cubic AlSb, aluminum vacancies, charge -3; r2SCAN meta-GGA (remark: a lower structure may have been missed; this charge state may not be the stable one); distance from the vacancy site to its 4 nearest Sb neighbors 2.38 Å